| formula | symmetry | theory | imaginary dielectric function ε_2 (interband only) at 0.5 eV | imaginary dielectric function ε_2 (interband only) at 0.75 eV | imaginary dielectric function ε_2 (interband only) at 1 eV | imaginary dielectric function ε_2 (interband only) at 1.25 eV | imaginary dielectric function ε_2 (interband only) at 1.5 eV | imaginary dielectric function ε_2 (interband only) at 2 eV |
|---|---|---|---|---|---|---|---|---|
| Hf6GeAs3P2 | C2/m | r2SCAN | 93 | 30 | 19 | 19 | 18 | 14 |
| tetragonal SrNiPN | P4/nmm, No. 129 | r2SCAN | 15 | 5.5 | 2.6 | 1.4 | 0.92 | 1.9 |